We ran r2SCAN+rVV10 with HSE06 band edges on I41/amd TiO2(112) on P4/nmm WO3(001) and found that its Ev(TiO2) - Ev(WO3) is 0.229 eV and its Ec(TiO2) - Ec(WO3) is 2.16 eV.
When intermetallic Sc4Cu2In5 (space group P2/m, no. 10) is calculated with DFT-r2SCAN (remark: the crystal is unstable), the energy liberated by reaction with solid Al is 0.77 eV per Al atom.